Computed values

| formula | space group | case | experimental value | method | remark | result |
|---|---|---|---|---|---|---|
| PaO2 | Fm-3m | (110) face, 9.5 Å film | - | PET-OMat-S (machine-learned potential) | - | specific surface energy 1.13 J m⁻² |
| HfZr2 | P6/mmm | (10-10) surface, 4.3 Å film | - | GGA-PBEsol | - | specific surface energy 2.09 J m⁻² |
| MnOF2 | P2_1/c | - | - | r²SCAN | - | electronic DOS in a window of about ±0.4 eV centered on the Fermi energy 0.240 states/eV per atom; spin polarisation of the electronic states near the Fermi level 100 %; largest atomic spin magnetic moment 4.012 Bohr magnetons |
| Li2TeCl6 | P-31m | freestanding sheet, 1 layer | - | PBEsol+D3(BJ) | - | average electron effective mass 1.26 m_e |
| BaCaIr2N2 | P-4m2 | neutral Ir self-interstitial, 24-atom cell, from the pure elements | - | r²SCAN | doubtful | formation energy 3.45 eV |
| YbNi2Ge2 | I4/mmm | (100) face, 8.0 Å film | - | r²SCAN | - | specific surface energy 1.45 J m⁻² |
| Ti3Mo2Rh | P4/mmm | - | - | GGA-PBEsol | - | computed energy band gap 0.00 eV |
| Hf2Mo3Si4 | P2_1/c | (100) face, 12.5 Å film | - | r²SCAN | - | specific surface energy 2.01 J m⁻² |
| BaPbUCoO6 | F-43m | - | - | CHGNet 0.3.0 (machine-learned potential) | - | highest Γ-point phonon frequency of the simulation cell 693.1 cm^-1 |
| D03 Fe3Ge | - | (110) face, 4.0 Å film | - | r²SCAN | - | electronic DOS in a window of about ±0.2 eV centered on the Fermi energy 1.019 states/eV per atom; spin polarisation of the electronic states near the Fermi level -45.37 %; largest atomic spin magnetic moment 2.927 Bohr magnetons |
| orthorhombic SrSnO3 | Pnma | - | band gap 3.93 eV | HSE12s | - | computed energy band gap 3.95 eV |
| IrGaGe2 | Cmcm | - | - | r²SCAN | - | electronic DOS in a window of about ±0.2 eV centered on the Fermi energy 0.190 states/eV per atom |